Simulation summary

Crystal	Symmetry	Functional	Reflectance (450 nm) [%]	Reflectance (550 nm) [%]	Reflectance (633 nm) [%]	Reflectance (650 nm) [%]
Ag4Au3Zn4	Imm2	r2SCAN	72	78	80	81
Sr2AgSn3	Cm	r2SCAN	56	54	53	53
Ba4Bi3InO12	Im-3m	r2SCAN	15	12	6	5
YbPtGe2	Immm	r2SCAN	44	47	49	49
Pd5TlSe	P4/mmm	r2SCAN	55	59	61	62
Ga5Al2	C2/c	r2SCAN	86	83	82	82
LuFe2	P63/mmc	r2SCAN	54	56	55	55
Pt3CuB	C2/m	r2SCAN	48	59	63	64
Ca2Zn4InGa3	P-4m2	r2SCAN	53	57	54	52
Sc6PdCu5	Cmmm	r2SCAN	27	39	52	54
Sn2Bi	Fmmm	r²SCAN+rVV10	85	86	87	87
Ba3Ag2Au	Cmmm	r2SCAN	49	35	25	26
Cu5Au6Sb	P2/m	r2SCAN	55	65	71	72
NbAl	P4/mmm	r2SCAN	45	54	58	59
Cu6Au5Ga	Cmmm	r2SCAN	51	64	80	83
Hf2NbPt	P4/mmm	r2SCAN	54	59	61	62
Y3Rh5B2	P4/mbm	r2SCAN	40	50	55	55
Ca5Sn	Cmmm	r2SCAN	44	52	51	53
SrPt2Al3	C2/m	r2SCAN	44	66	70	71
V2MoMn	Fm-3m	r2SCAN	59	52	54	54
Zr6Co2Rh	Immm	r2SCAN	55	57	59	59
Sn4AsSe3	I4/mmm	r²SCAN+rVV10	67	68	62	62
K3Pd3P2	R-3m	r2SCAN	15	32	33	35
Sr2Zn5Sn	Cmcm	r2SCAN	51	61	58	57
Zr2PdZn3	Fmmm	r2SCAN	57	62	65	65
PtCuAu	Cmcm	r2SCAN	56	65	65	65
Mg3TiPt4	Pmma	r2SCAN	60	60	58	57
Y2Pt4InAl3	P-4m2	r2SCAN	34	58	61	62
Y3Mg3CuZnGa	P-6	r2SCAN	54	65	60	60
Mg3ZnSn2	Ibam	r2SCAN	71	69	61	59
Zr2Pt9Ge	P4/mmm	r2SCAN	60	57	59	59
Ba2Zn4InSi3	P-4m2	r2SCAN	55	49	48	47